Simulation summary

* FeRhF6 (iron rhodium fluoride) in R-3: RPA@r2SCAN (remark: doubtful: it includes the strain energy of another functional's geometry) formation energy -2.0 eV per atom
* In2Ga2As2PSb in P2: r²SCAN formation energy -0.3 eV per atom
* LuH2S2Cl in P21/m: r²SCAN formation energy -1.3 eV per atom
* Ca3SnTe4 (calcium tin telluride) in Pm-3m: PET-OMAD-S (machine-learned potential) formation energy -1.3 eV per atom
* Al2In3NSb4 in R3m: DFT-LDA (remark: doubtful: it includes the strain energy of another functional's geometry) formation energy 0.0 eV per atom
* AuAlO2 (gold aluminum oxide) in Pna21: MACE-MPA-0 (machine-learned potential) formation energy -1.8 eV per atom
* MgBiO3 (magnesium bismuth oxide) in R3: DFT-LDA (remark: doubtful: it includes the strain energy of another functional's geometry) formation energy -2.0 eV per atom
* HfZrZnAg in P4mm: PET-MAD-S 1.6 (machine-learned potential) (remark: doubtful: it relaxed to a cell whose proportions differ from the given one's by over 8%) formation energy -0.1 eV per atom
* MgSnP2 in I-42d: PET-OMAD-S (machine-learned potential) formation energy -0.3 eV per atom
* Sr-Ca-Au-Ag compound SrCaAuAg in F-43m: GGA-PBEsol formation energy -0.5 eV per atom
* NbGeAs in I4mm: r2SCAN+SOC (remark: doubtful: it includes the strain energy of another functional's geometry) formation energy -0.3 eV per atom
* K2SICl3Br2 in Fmm2: r2SCAN+SOC (remark: doubtful: it includes the strain energy of another functional's geometry) formation energy -1.0 eV per atom